Calculated properties

Compound  Case  Method  Remark  Result
isolated slab with 4 metal-atom layers built from bulk ferroelectric Pca21 HfO₂ in the (001) orientation  c is the polar axis, no adsorbates, in-plane lattice allowed to relax, areas and surface polarity labels refer to the as-cut slab  r²SCAN on r²SCAN+rVV10 geometries  not checked against measurements; the film left that phase as it relaxed, and what it became depends on the search  slab energy in excess of the bulk crystal divided by the total area of both surfaces 1.204 J/m²; E_rel (reference: bulk monoclinic P21/c) 554.1 meV per cation; vacuum level step across the film (positive-polarization side minus negative-polarization side) 0.00 eV
a free-standing (100) film of 8 cation layers cut from tetragonal (P42/nmc) Hf0.5Zr0.5O2  indexed on a 3.6 × 3.6 × 5.2 Å cell, Hf and Zr in alternate planes, at -1.5% biaxial strain, bare  r²SCAN on r²SCAN+rVV10 geometries  not checked against measurements; the film left that phase as it relaxed, and what it became depends on the search  surface excess energy per unit area, averaged over both sides and referenced to the equally strained crystal 1.325 J/m²; E_rel (ref. bulk m-phase, P21/c, at zero strain) 507.0 meV per cation; size of the vacuum-level shift from one face to the other 0.00 eV
slab model of the monoclinic ZrO₂ (-101) surface (P21/c, free-standing, 3 cation layers)  unpassivated  HSE06 on r²SCAN+rVV10 geometries  not checked against measurements; the film left that phase as it relaxed, and what it became depends on the search  slab energy in excess of the bulk crystal divided by the total area of both surfaces 1.173 J/m²; E_rel (reference: bulk monoclinic P21/c) 863.7 meV per cation; size of the vacuum-level shift from one face to the other 0.00 eV